| crystal | space group | case | method | remark | result | experiment |
|---|---|---|---|---|---|---|
| ordered MgSe0.4Te0.6 | I-4m2 | - | PET-OMAD-S (machine-learned potential) | - | modulus of rigidity (Hill average) 11.74 GPa; Young's modulus E in the Hill approximation 31.98 GPa; elastic modulus C11 59.09 GPa; elastic modulus C12 24.94 GPa; elastic modulus C13 34.25 GPa; elastic modulus C33 43.51 GPa | - |
| CaIr2As2 | I4/mmm | - | DFT-PBEsol | - | formation enthalpy -0.55 eV per atom | - |
| BaY2S2Se2 | Cccm | fixed BaIn2S2Se2 cell | DFT-r2SCAN | without LO-TO splitting | maximum zone-center phonon frequency (no LO-TO splitting) 368 cm-1 | - |
| Cu5Ge | Cmmm | - | vdW-DF2 | - | density of states within about 0.2 eV of the Fermi energy 0.336 states/eV per atom | - |
| Ga4AlAs2P3 | Imm2 | - | DFT-r2SCAN | - | hole effective mass (harmonic mean over directions) 0.215 mₑ | - |
| 1T-SnSe2 | - | pressure: 4 GPa | HSE06+D3(BJ) | - | calculated minimum direct band gap 1.730 eV | SnSe2 (CdI2 type, P-3m1) at ambient pressure: smallest direct gap 1.97 eV (single crystal, 77 K, allowed direct transitions, optical absorption edge) |
| TaGeP | P4/nmm | - | DFT-PBEsol | - | cell volume per atom 15.6 Å^3/atom | - |
| CsO3 | P2_1 | fixed RbO3 cell | DFT-PBEsol | - | lowest Γ-point phonon frequency excluding acoustic modes (imaginary reported as negative) -122.8 cm-1 | - |
| HfPtSi | F-43m | - | PBE0 | - | calculated minimum direct band gap 3.682 eV | - |
| InGe | P4/mmm | - | DFT-PBEsol | without LO-TO splitting | maximum zone-center phonon frequency (no LO-TO splitting) 134 cm-1 | - |
| Al3NPAs | Imm2 | - | revTPSS | doubtful | hole effective mass (harmonic mean over directions) 0.344 mₑ | - |
| Hf2GaN | R-3m | - | DFT-PBEsol | - | Debye temperature Θ_D from the average sound velocity 368.5 K | - |